First-principles data

* clean a-InGaZnO4 slab, surface Ga atom (bonded to 4 O; 1.2 Å below the surface's top heavy atom; one of 4 alike): HSE06 ΔSCF on r2SCAN+rVV10 geometries (remark: its lab check passed, but had no case like this; one small patch, and a learned potential made the glass; its calibration, in a metal, may not carry over) vacuum-referenced Ga 2p3/2 core-level binding energy calibrated against one experimental peak 1123.30 eV